## calcium nickel oxide (CaNi4O8) (#166), -0.5% strain applied along the [0001] axis
rev-vdW-DF2+U results
magnetic moment: 0.15 μB/atom

## magnesium chromium chloride (MgCrCl6) (#148)
LDA results
magnetic moment: 0.25 μB/atom

## copper molybdenum bromide (Cu2MoBr6) (#148)
r²SCAN results
remark: doubtful: the run may have ended in a false, metastable or unconverged electronic or spin state
magnetic moment: 0.42 μB/atom

## MnSe2 (P-3m1), on the lattice of MnS2
rVV10 results
magnetic moment: 0.84 μB/atom
experiment: MnSe2 (P-3m1): saturation moment per atom = 1.3 μB (monolayer, film, approximate, MBE-grown on GaSe-seeded GaAs)

## Mg-Mn-Sn compound MgMnSn (#129)
PBEsol results
magnetic moment: 0.00 μB/atom

## zirconium manganese oxide (Zr3MnO) (#221)
LDA results
magnetic moment: 0.53 μB/atom

## PrHI2 (#194)
r2SCAN+D3(BJ) results
magnetic moment: 0.50 μB/atom

## FeRhSi2 (P4/mmm), on the lattice of FeCoSi2
SCAN results
magnetic moment: 0.26 μB/atom

## infinite-layer FeCaO2 (#123)
r2SCAN+rVV10 results
magnetic moment: 0.88 μB/atom

## Fe2Sr2OSe2F2 (#139)
HSE06 results
magnetic moment: 0.89 μB/atom

## Ti-Pd-Ag compound Ti4PdAg3 (#123), using the Sc4PdAg3 cell parameters
WC results
magnetic moment: 0.54 μB/atom

## yttrium chromium nitride (Y2CrN) (#166), ε_biax = +3% in the (0001) plane
PBEsol+SOC results
magnetic moment: 0.90 μB/atom